{"compound": "LaFe2O3N", "space_group": "P6322", "method": "PBE", "density [g/cm³]": 5.22, "energy above competing phases [meV/atom]": 232, "cohesive energy [eV/atom]": 5.62}
{"compound": "cubic antiperovskite Mg3PN", "method": "r2SCAN+rVV10", "volume [Å³/atom]": 14}
{"compound": "CsLi3Zn2Se4", "space_group": "P-3m1", "method": "r2SCAN", "net moment [μB/atom]": 0.0}
{"compound": "K3FeS3", "space_group": "C2/m", "method": "r2SCAN", "calculated band gap [eV]": 1.6}
{"compound": "ZnPtS2", "space_group": "P42/mmc", "method": "HSEsol", "calculated least direct gap [eV]": 2.50, "density [g/cm³]": 7.17, "energy above competing phases [meV/atom]": 88}
{"compound": "Rb2PtS2", "space_group": "Immm", "method": "r2SCAN", "net moment [μB/atom]": 0.0}
{"compound": "Be2AlSbO6", "space_group": "C2", "method": "r2SCAN", "density [g/cm³]": 4.82, "energy above competing phases [meV/atom]": 115, "cohesive energy [eV/atom]": 5.54}
{"compound": "K2BeICl3", "space_group": "P21", "method": "r2SCAN", "energy of formation [eV/atom]": -1.8}
{"compound": "TiRuO4", "space_group": "P21/c", "method": "r2SCAN+U", "volume [Å³/atom]": 11}
{"compound": "Fe2NBr", "space_group": "Pna21", "method": "r2SCAN+rVV10", "density [g/cm³]": 5.16}
{"compound": "Ca2ZrO4", "space_group": "Cmc21", "method": "r2SCAN", "energy of formation [eV/atom]": -3.4}
{"compound": "HgCd2AsAt3", "space_group": "Pmm2", "method": "r2SCAN+rVV10", "net moment [μB/atom]": 0.0}
{"compound": "LiBaAgS2", "space_group": "I-4m2", "method": "r2SCAN+rVV10", "density [g/cm³]": 4.93, "cohesive energy [eV/atom]": 4.08}
{"compound": "ScPO4", "space_group": "F-43m", "method": "r2SCAN", "electronic permittivity by r2SCAN": 2.17}
{"compound": "CoSnO3", "space_group": "R3c", "method": "r2SCAN+U", "largest altermagnetic splitting [eV]": 0.20, "lead of the best altermagnetic order over the best other [meV per magnetic atom]": 5.2}
{"compound": "CsFeF5", "space_group": "P4/m", "method": "r2SCAN+U", "largest atomic moment [μB]": 3.25, "magnetisation [T]": 0.00, "lead of parallel spins over the best other order [meV per magnetic atom]": -89}